DFT results

Formula & System & Method & Remark & ¹⁷O C_Q [MHz] \\
\hline
a-InGaZnO$_4$ (low density, 5.24 g/cc) & O atom (bonded to 2 Ga and 1 Zn; 3.49 Å from the defect) at an O vacancy (charge +2; the missing O was bonded to 1 In, 1 Ga and 1 Zn; nearest metals In at 2.6 Å, Zn at 2.9 Å and Zn at 3.4 Å) & HSE06 on r2SCAN geometries & such values missed their lab check; a learned potential made the glass; includes a lasting rearrangement of the glass & 6.05 \\